SG4 run on ZnMoTa₂ [P4/mmm, #123] finished: near-Fermi-level density of states (DOS, window half-width ≈ 0.4 eV) = 0.489 states/eV per atom
mBEEF run on CoErSi₂ [Cmcm, #63] (remark: doubtful: it includes the strain energy of another functional's geometry) finished: ΔEf = -0.69 eV per atom
HSE06 run on TlSbTeO₆ [P312, #149] finished: calculated energy gap = 3.30 eV
PBEsol run on Mg₂SeTe [R3̄m, #166] finished: incompressibility = 57 GPa
PET-OMat-S (machine-learned potential) run on AlGa₅PNAs₄ [Cm, #8] finished: ΔEf = -0.28 eV per atom
rVV10+SOC run on MnSnS4 [P2/m], sheet, 1 layer finished: ionization potential = 6.40 eV
HSE12 run on Bi₂Ge₂O₇ [C2/m, #12], (110) slab, 11.3-Å-thick slab finished: calculated energy gap = 3.82 eV
OFR2 run on In₂PAs [P3m1, #156], substitutional Sb impurity at the P site (Sb(P)) (site 3 of 4), sublattice concentration 1/12 (remark: doubtful: it includes the strain energy of another functional's geometry) finished: substitutional energy = 0.41 eV
PBEsol run on Na₂KCsTe₂ [P3̄m1, #164], (101̄0) slab, 18.5-Å-thick slab finished: ionization potential = 4.07 eV
r2SCAN run on CuPt₄Nb₅ [P4/mmm, #123], neutral Nb on the Pt site (Nb(Pt)) (site 1 of 2), cell size N_atoms = 40 finished: near-Fermi-level density of states (DOS, window half-width ≈ 0.4 eV) = 0.749 states/eV per atom
HISS run on Ti4Pt4Ge3Si [R3m], Cu substituting for Pt (site 4 of 4), 1 in 12 finished: calculated HOMO-LUMO gap = 0.000 eV
SOGGA run on Rh₃Pu [Pm3̄m, #221], (111) slab, 9.1-Å-thick slab finished: WF = 3.96 eV
PBEsol run on zircon-type CrHoO₄, (100) slab, 10.7-Å-thick slab (remark: doubtful) finished: ⟨dNN⟩ = 1.770 Å, film thickness t from the outermost nuclear positions = 9.651 Å, minimum interatomic distance = 1.634 Å
PBEsol+DMFT run on MnNi2Zn [Fm-3m], neutral Zn vacancy, 32-atom cell finished: largest screened d-shell local moment in the paramagnetic phase = 3.567 μ_B, maximum instantaneous local moment of a d shell = 3.703 μ_B
HSE06 run on SrScSn [P4/nmm] (remark: doubtful: it includes the strain energy of another functional's geometry) finished: ΔEf = -0.63 eV per atom
PBEsol+DMFT run on Sn₄NbS₈Se₂ [P3̄m1, #164] finished: largest screened d-shell local moment in the paramagnetic phase = 0.327 μ_B, maximum instantaneous local moment of a d shell = 1.700 μ_B